gaseous Mo(iPr)Cl5, name: pentachloro(isopropyl)molybdenum by ωB97M-V//ωB97X-D3(BJ) → change in the cation's energy on relaxing from the neutral's geometry (the cation is rearranged) -3.05 eV, change in the anion's energy on relaxing from the neutral's geometry -0.27 eV
bare W(110) slab, tetrakis(dimethylamido)hafnium adsorbed on a full inhibitor layer of isopropanol (bound by iPrOH → C3H7O* + ½ H2; 4.0 per nm²), less one molecule per cell,, supercell area of 1.48 nm² by rev-vdW-DF2//r2SCAN+rVV10 (remark: not checked against measurements) → molecular adsorption energy (negative if bound) -0.60 eV